Computed values

| crystal | system | theory | remark | equilibrium charge state for E_F = E_VBM of 4H-SiC [e] | q at E_F = E_CBM (4H-SiC) [e] |
|---|---|---|---|---|---|
| Si vacancy with 2 N in place of 2 C beside it near the interface of SiO2 on the polar faces of 4H-SiC | distance from interface 1 3.2 Å, within 4H-SiC, (0001) Si-face in contact with SiO2 | HSE06 hybrid DFT | one site in one model; shallow levels aren't counted; a broken-symmetry spin state | 0.00 | -2 |